{"formula": "rutile titanium dioxide", "case": "titanium-site rhodium, defect charge 0, spin quantum number 1/2, local symmetry approx. C2h", "xc": "DD-PBE0 on HSE06 geometries", "spin population summed over all O atoms [electrons]": 0.40, "spin population summed over all Rh atoms [electrons]": 0.61, "spin population summed over all Ti atoms [electrons]": -0.01}
{"formula": "monoclinic ZrO2", "sg": "P21/c", "case": "Rh on Zr's site, charge +1, spin 1, about C1 symmetry", "xc": "HSE", "spin population summed over all O atoms [electrons]": 0.86, "spin population summed over all Rh atoms [electrons]": 1.14, "spin population summed over all Zr atoms [electrons]": 0.00}
{"formula": "tetragonal rutile tin dioxide", "case": "tin-site palladium, net charge +1, spin state S = 1/2, defect symmetry ~C2v", "xc": "HSE", "spin population summed over all O atoms [electrons]": 0.87, "spin population summed over all Pd atoms [electrons]": 0.14, "spin population summed over all Sn atoms [electrons]": -0.01}